Computed values

At the r2SCAN meta-GGA level, Al10 Fe2 Y1 in Cmcm shows a mean Bader charge (Y) of 1.55 e, a mean Bader charge (Fe) of -3.68 e and a mean Bader charge (Al) of 0.58 e.
At the r2SCAN meta-GGA level, Ga3 Pt1 Ru2 Sc3 in P-62m shows a mean Bader charge (Sc) of 1.56 e, a mean Bader charge (Ru) of -1.58 e, a mean Bader charge (Pt) of -1.58 e and a mean Bader charge (Ga) of 0.02 e.
At the r2SCAN meta-GGA level, Cu1 P1 Se3 Tl1 in P2₁/c shows a mean Bader charge (Tl) of 0.61 e, a mean Bader charge (Cu) of 0.34 e, a mean Bader charge (P) of 0.38 e and a mean Bader charge (Se) of -0.45 e.
According to r2SCAN meta-GGA, Sr2Co5B4 in Fmmm has a mean Bader charge (Sr) of 1.30 e, a mean Bader charge (Co) of -0.12 e and a mean Bader charge (B) of -0.50 e.
According to r2SCAN meta-GGA, Ag8 Cr3 I2 O12 in P6₃/m has a mean Bader charge (Ag) of 0.67 e, a mean Bader charge (Cr) of 2.15 e, a mean Bader charge (I) of -0.24 e and a mean Bader charge (O) of -0.94 e.
According to r2SCAN meta-GGA, Au4 Cu7 Ge1 in P-1 has a mean Bader charge (Cu) of 0.21 e, a mean Bader charge (Au) of -0.40 e and a mean Bader charge (Ge) of 0.15 e.
At the r2SCAN meta-GGA level, F6 Na3 Rh1 in P2₁/c shows a mean Bader charge (Na) of 0.91 e, a mean Bader charge (Rh) of 1.65 e and a mean Bader charge (F) of -0.73 e.
According to r2SCAN meta-GGA, La2 O3 Y1 in P-3m1 has a mean Bader charge (La) of 1.28 e, a mean Bader charge (Y) of 1.94 e and a mean Bader charge (O) of -1.50 e.